Simulation summary

r2SCAN run on B2 ScPd finished: DOS within ~0.2 eV of EF = 0.605 states/eV per atom, mean magnitude of the group velocity on the Fermi surface = 6.916 10⁵ m/s
HSE06 run on SrAgBi [I4_1md, no. 109], pressurized to 1 GPa finished: DOS within ~0.2 eV of EF = 0.105 states/eV per atom
r2SCAN run on W3TaRh2 [Fmm2, no. 42] finished: DOS within ~0.2 eV of EF = 0.870 states/eV per atom, ħω_p (directional average) = 3.644 eV, direction-averaged ρλ = 12.00 10⁻¹⁶ Ω m²
LDA run on Pt5AlGe [P4/mmm, no. 123] finished: DOS within ~0.2 eV of EF = 0.447 states/eV per atom
vdW-DF run on Mg2HfZn6 [P6/mmm, no. 191] finished: DOS within ~0.2 eV of EF = 0.439 states/eV per atom
r2SCAN run on CsRbAuF6 [Cm, no. 8] (remark: doubtful: the average over energy may be far from the value at the Fermi level itself, and can even change the other way) finished: DOS within ~0.2 eV of EF = 0.598 states/eV per atom
mTASK run on A15 V3Ir [Pm-3n, no. 223], +2.4% (111) biaxial strain finished: DOS within ~0.2 eV of EF = 0.443 states/eV per atom
r2SCAN run on LaPtGe3 [I4mm, no. 107], +3% uniaxial deformation along [001], cell otherwise fixed finished: DOS within ~0.2 eV of EF = 0.250 states/eV per atom, strain energy = 8.812 meV per atom, σ (uniaxial, tension positive) = 4.386 GPa
PBEsol+SOC run on YTiCu2 [P4/mmm], on the lattice of YTiRu2 finished: DOS within ~0.2 eV of EF = 1.101 states/eV per atom, maximum atom-resolved spin moment = 0.361 Bohr magnetons, largest magnitude of the atomic orbital moment μL = 0.003 Bohr magnetons
HSEsol run on Sc2GeSi2 [P4/mbm, no. 127] (remark: doubtful) finished: DOS within ~0.2 eV of EF = 0.317 states/eV per atom
PBEsol run on YTiNb2Ge2 [P4mm] finished: DOS within ~0.2 eV of EF = 0.820 states/eV per atom, ħω_p (directional average) = 3.360 eV, intraband plasma frequency ωp (E ∥ ab) = 3.535 eV, c-axis Drude plasma frequency = 2.981 eV, direction-averaged ρλ = 15.38 10⁻¹⁶ Ω m², resistivity–mean free path product in the basal plane = 13.84 10⁻¹⁶ Ω m²
LDA run on CoPdNi4 [P3m1, no. 156], +2.4% uniaxial deformation along [11-20], cell otherwise fixed finished: DOS within ~0.2 eV of EF = 1.548 states/eV per atom, spin polarization near the Fermi level = -74.50 %, maximum atom-resolved spin moment = 1.691 Bohr magnetons
HSE12s run on MgCuAl [I4mm, no. 107], in the unit cell of MgZnAl (remark: doubtful: the k-mesh, or the interpolation on it, may be too coarse) finished: DOS within ~0.2 eV of EF = 0.310 states/eV per atom, mean magnitude of the group velocity on the Fermi surface = 10.76 10⁵ m/s
r²SCAN+rVV10 run on Rh2Au3 [I4/mmm, no. 139] finished: DOS within ~0.2 eV of EF = 0.830 states/eV per atom, spin polarization near the Fermi level = -48.53 %, maximum atom-resolved spin moment = 0.929 Bohr magnetons
HSE06 run on B8 AlAs finished: DOS within ~0.2 eV of EF = 0.130 states/eV per atom
BLYP run on ZrCuSi2 [P4/nmm, no. 129] finished: DOS within ~0.2 eV of EF = 0.425 states/eV per atom
WC run on La3Ga2 [I4/mmm, no. 139], -1.5% (001) biaxial strain finished: DOS within ~0.2 eV of EF = 1.051 states/eV per atom, strain energy = 0.971 meV per atom, ⟨σ∥⟩ (tension positive) = -0.465 GPa
LDA run on Ag3Cu [P4/mmm, no. 123] finished: DOS within ~0.2 eV of EF = 0.283 states/eV per atom
rev-vdW-DF2 run on IrRh [I4_1/amd, no. 141] finished: DOS within ~0.2 eV of EF = 1.073 states/eV per atom, mean magnitude of the group velocity on the Fermi surface = 5.108 10⁵ m/s
HSE06 run on TiLi2 [P6/mmm, no. 191], in the unit cell of TiAg2 finished: DOS within ~0.2 eV of EF = 0.512 states/eV per atom, mean magnitude of the group velocity on the Fermi surface = 3.626 10⁵ m/s
OFR2 run on Mg5In [P-62m] finished: DOS within ~0.2 eV of EF = 0.467 states/eV per atom
PBEsol+SOC run on VSe2 [R3m, no. 160], pressurized to 2 GPa finished: DOS within ~0.2 eV of EF = 0.525 states/eV per atom, maximum atom-resolved spin moment = 0.768 Bohr magnetons, largest magnitude of the atomic orbital moment μL = 0.003 Bohr magnetons
rVV10 run on Pt3TeSe5 [P3m1, no. 156] finished: DOS within ~0.2 eV of EF = 0.332 states/eV per atom, G_Hill = 30.14 GPa, VRH Young's modulus = 76.53 GPa, C11 = 153.3 GPa, C12 = 51.96 GPa, C13 = 35.91 GPa
WC run on WC-type MoP, [11-20]–[0001] shear strain: +2.4% finished: DOS within ~0.2 eV of EF = 0.407 states/eV per atom, mean magnitude of the group velocity on the Fermi surface = 6.015 10⁵ m/s